Computed values

trigonal Y2ZrN3 (P-3m1, no. 164), pressure: 16 GPa | HSE12s | near-Fermi-level density of states (DOS, window half-width ≈ 0.2 eV): 0.155 states/eV per atom
rhombohedral Mg2Cd3Se3Te2 (R3m, no. 160) | rev-vdW-DF2 | heat of formation: -0.73 eV per atom
Ca3S2Se (P-3m1) | PBEsol | minimum optical phonon frequency ω_min at the Γ point (imaginary modes negative): 111.3 cm^-1 | direction-averaged optical dielectric constant: 5.442 | orientationally averaged refractive index in the long-wavelength limit: 2.333 | birefringence n∥ − n⊥ relative to the optic axis: -0.006
rhombohedral Cs2K2ZnP2 (R-3m, no. 166), +1.5% (11-20) biaxial strain | HSEsol | calculated minimum direct band gap: 1.723 eV
Ag2CdSiSe3Te (Cm) | HSE06 | mean atomic volume: 27.3 A^3/atom
cubic MnTl12 (Im-3, no. 204) | SevenNet-l3i5 (machine-learned potential) | heat of formation: 0.12 eV per atom
ScGaAl2N4 (Cmmm) | r²SCAN | heat of formation: -1.25 eV per atom
orthorhombic Li2MgCdBiSb (Pmm2, no. 25) | r2SCAN+SOC | heat of formation: -0.50 eV per atom
trigonal ZrSn2Se4Te2 (P3m1, no. 156), biaxially strained by +1.5% in the (0001) plane, cell otherwise fixed | r2SCAN+D3(BJ) | mean nearest-neighbor separation: 2.775 Å | shortest Se nearest-neighbour distance: 2.697 Å | longest Se bond length in the first coordination shell: 2.754 Å
tetragonal BaSr3Br4I4 (I4mm, no. 107) | r²SCAN (remark: doubtful: the cell and its end members may not have kept one structure) | energy relative to the composition-weighted average of BaBrI and SrBrI in their P4/nmm forms: 4.234 meV/atom
cubic NaAgSe (F-43m, no. 216) | HSE06 | mean atomic volume: 23.2 A^3/atom
tetragonal K2BaTa2O7 (I4/mmm, no. 139) | TPSSh | calculated minimum direct band gap: 3.358 eV